First-principles data

Crystal  Symmetry  System  Method  Remark  ΔH_f [eV/atom]
TlAlPo2  I4/mcm  -  rMS-RPBEl  -  -0.23
V3TeSe  Cmcm  -  r2SCAN+rVV10  doubtful: it includes the strain energy of another functional's geometry  -0.42
LaPd6Te2  I4mm  -  r2SCAN+SOC  doubtful: it includes the strain energy of another functional's geometry  -0.54
Zr3NbAl2C2  P3m1  -  PET-OMAD-S (machine-learned potential)  -  -0.68
Pd6Cu6InSn2  C2/m  -  r2SCAN  -  -0.25
Ba2UNiO6  Fm-3m  -  HSE06  -  -2.91
Y2AgSn  P4/mmm  -  r2SCAN  -  -0.57
VCrFe  P4/nmm  -  PBEsol  -  -0.11
Ag5Al  P-3m1  -  HSE06  doubtful: it includes the strain energy of another functional's geometry  -0.01
TaIr2Ga  I4/mmm  -  PET-MAD-S 1.6 (machine-learned potential)  -  -0.66
LiCd2GaS4  I-42m  -  r2SCAN-L  -  -0.97
TaNbIn  I4mm  -  r2SCAN+rVV10+SOC  doubtful: it includes the strain energy of another functional's geometry  0.00
Hf2Ru6C  Fm-3m  -  MACE-MPA-0 (machine-learned potential)  -  -0.41
CoRe2O8  P-3m1  -  LDA  doubtful: it includes the strain energy of another functional's geometry  -1.72
ordered LaAs0.5Sb0.125P0.375  I4/mmm  -  PET-MAD-S 1.6 (machine-learned potential)  -  -1.77
Ca3Sn  P6_3/mmc  -  mBEEF  doubtful: it includes the strain energy of another functional's geometry  -0.44
Nb4VIr5  P4/mmm  -  LDA  doubtful: it includes the strain energy of another functional's geometry  -0.53
RbCdInI4Br2  C2  -  PBEsol  -  -1.01
La4Ag3Cu  P4/mmm  -  r2SCAN  -  -0.22
β-Li3TaO4  -  -  SevenNet-0 (machine-learned potential)  -  -2.53
NbRh  P2/m  -  r2SCAN  -  -0.44
Y3PSbAs  C2/m  -  PET-OMAD-S (machine-learned potential)  -  -1.46
InAlSe2  R3m  -  PBEsol  -  -0.61
CrW5Pt2  P-4m2  -  r2SCAN  doubtful: it includes the strain energy of another functional's geometry  0.06
ZrPtSe2Te2  Cm  -  r2SCAN  doubtful: it includes the strain energy of another functional's geometry  -0.84
Y2Ga2Se  R-3m  -  SevenNet-0 (machine-learned potential)  -  -1.15
CaTi2O5  P-1  -  PBEsol  -  -3.19
ordered Mg2TiSi0.5Ge0.5N4  Pm  -  PBEsol  -  -1.14
Cu2HfSe3  P2_1/m  two-dimensional (2D) nanosheet, 1 ML  vdW-DF-C09  doubtful: it includes the strain energy of another functional's geometry  -0.57
Hf5Pd3  P4/mmm  -  PBEsol  -  -0.53
BaSrAgSbO6  I-4  -  LAK  -  -2.00
Ni5In3Sn2  Cmcm  -  PBEsol  -  -0.25